r2SCAN+rVV10 predicts that Cs2HfSe3 in Cmcm has a theoretical density of 5.18 g/cm^3, an E_hull (compound itself excluded from the hull) of -70 meV atom⁻¹ and an E_coh of 4.35 eV/atom.

DFT (r2SCAN) predicts that LaAcF6 in Fm-3m, #225 has a theoretical density of 7.71 g/cm^3 and an E_coh of 5.83 eV/atom.

r2SCAN+rVV10 predicts that CaScSbTe in P4/mmm, #123 has a theoretical density of 4.92 g/cm^3, an E_hull (compound itself excluded from the hull) of 132 meV atom⁻¹, an E_coh of 4.33 eV/atom and a total DOS at the Fermi energy of 0.04 per eV per atom.

DFT (r2SCAN) predicts that SrRhIr in Imma, #74 has a theoretical density of 11.16 g/cm^3, an E_coh of 5.10 eV/atom and a total DOS at the Fermi energy of 0.93 per eV per atom.